the aqueous cleavage of the Si-N bond of Si(NH2)3-NHBH2 (a cluster model of SiBN) by water, 3 further explicit waters, in pure water, associative path by ωB97M-V/C-PCM//B3LYP-D4 (remark: this method missed its lab check; the change with temperature is unreliable; probably overstates the barrier, as another protonated group would leave first; ωB97M-V's Si-N barriers are far below those from measured etch rates) -> log10 of the per-bond transition state theory rate in s⁻¹ at 80 °C in pure H2O -1.9, log10 of the per-bond transition state theory rate in s⁻¹ at 160 °C in pure H2O -0.6
polar o-Hf$_{0.5}$Zr$_{0.5}$O$_{2}$ with 12.5% of the cations replaced by Te, stress-free, one quasi-random Hf14Zr14Te4O64 cell by HSE06 on r²SCAN+rVV10 geometries (remark: not checked against measurements) -> calculated electronic band gap (counting any defect levels) 4.26 eV
third transition state in the aqueous cleavage of the Si-N bond of Si(NH2)3-N(SiH3)2 (a cluster model of silicon nitride) by water (helped by ethylenediamine), 3 further explicit waters, etchant at 1 mol/L, associative path; at this point: Si-N breaks by B3LYP-D4/C-PCM -> Si–N distance to the leaving group 3.035 Å, magnitude of the imaginary vibrational frequency 42 cm⁻¹
gaseous WF3Cl2, name: dichlorotrifluorotungsten by ωB97X-D3(BJ) -> shortest center-to-ligand W-F distance 1.820 Å, maximum centre-to-ligand W–F distance 1.891 Å, shortest center-to-ligand W-Cl distance 2.225 Å, maximum centre-to-ligand W–Cl distance 2.293 Å, bond angle ∠(Cl–W–Cl) 93 °, θ$_{min}$(Cl–W–F) 91 °
Si-I, vacancy ($\mathrm{V_{Si}}$), net spin 1 μB at charge -1 and 0 μB at charge -2 by HSE06 hybrid DFT (remark: the spin is unsure) -> (1-/2-) CTL above the VBM 0.94 eV, (1-/2-) CTL below the CBM 0.20 eV
non-crystalline In–Ga–Zn oxide with [In]:[Ga]:[Zn] = 2:1:1, O atom (neighbours In at 2.17 Å (which has 6 O), In at 2.18 Å (5 O), In at 2.19 Å (5 O), In at 2.24 Å (6 O)), defect-free, quenched sample 3, 1 eV broadening, energy scale calibrated to ZnO's measured peak by r²SCAN with half a core hole (remark: such values missed their lab check; a learned potential made the glass) -> E$_{onset}$ (O K-edge, σ = 0.25 Mb) 531.39 eV, centre of gravity of the oxygen K-edge X-ray absorption spectrum over 528–548 eV 538.46 eV, O K-edge XAS peak position (1st of 3 peaks) 533.2 eV, energy of the 2nd of 3 peaks in the O K-edge XANES 535.0 eV, O K-edge absorption peak energy (3rd of 3 peaks) 539.1 eV
non-crystalline In–Ga–Zn oxide with [In]:[Ga]:[Zn] = 4:2:3, O atom (bonded to 2 In and 2 Zn; 3.40 Å from the defect) at interstitial H (charge -1; as a hydroxyl; nearest metals Ga at 2.3 Å, Zn at 2.5 Å, Zn at 2.5 Å, Zn at 2.5 Å and Ga at 2.6 Å) by LAK on r²SCAN geometries (remark: such values missed their lab check; a learned potential made the glass; it may ionize in a larger cell; metals trap two of the electrons, and in HSE06 such forms are almost never as stable as charge +1) -> C_Q(¹⁷O) -2.02 MHz
the gas-phase dissociative electron attachment e⁻ + AlH2(NHtBu) → AlH(NHtBu) + H⁻ by r²SCAN-D4//ωB97X-D3(BJ) (remark: not checked against measurements) -> 0 K thermochemical threshold energy 2.76 eV
amorphous Ga$_{2}$O$_{3}$, O atom (of a hydroxyl; neighbours Ga at 1.92 Å (which has 4 O), Ga at 1.93 Å (5 O); H at 0.968 Å; 0.97 Å from the defect) at interstitial H (charge +1; as a hydroxyl; nearest metals Ga at 2.5 Å, Ga at 2.6 Å, Ga at 2.9 Å, Ga at 3.0 Å and Ga at 3.3 Å), 1 eV broadening, energy scale calibrated to ZnO's measured peak by r²SCAN with a full core hole (remark: not checked against measurements; a learned potential made the glass) -> absolute height of the 1st of 2 peaks in the oxygen K-edge absorption spectrum 1.98 Mb, oxygen K-edge photoabsorption cross section at peak 2 of 2 0.65 Mb
bare Ru(0001), reaction Ru(dmbd)(CO)3 → Ru(dmbd)(CO)3* (between the inhibitors; Ru(dmbd)(CO)3 = tricarbonyl(2,3-dimethylbutadiene)ruthenium) at a full inhibitor layer of pyridine (bound by pyridine → pyridine*; 2.5 per nm²), 1.57 nm² cell, gas at 10 Pa by transition-state theory on rev-vdW-DF2//r²SCAN+rVV10 (remark: not checked against measurements; from a constrained structure, not a true saddle; the inhibitors move aside, over an unknown barrier; the top may be a constrained point on the way into the layer; with estimated vibrations) -> base-10 logarithm of the unimolecular rate constant from the adsorbed state in s⁻¹ at 250 °C -5.7
cubic AlNi in Pm$\bar{3}$m, No. 221, interstitial chlorine ($\mathrm{Cl_{i}}$), most stable site, Cl next to 2 Ni and 2 Al, Cl taken from HCl with release of H2 by r2SCAN meta-GGA (remark: not checked against measurements; the small cell strains the interstitial, raising its energy) -> solution energy without ZPE correction 6.73 eV, ZPE-corrected solution energy 6.75 eV
initially bare (110)-oriented InP after a surface uptake of 2.0 × 10¹⁴ HBr/cm², 1.47 nm² cell by RPBE//r²SCAN+rVV10 (remark: r2SCAN+rVV10 missed its lab check on level shifts) -> vacuum-level shift ΔE$_{vac}$ from the unmodified surface, with the slab-interior potential as reference 0.72 eV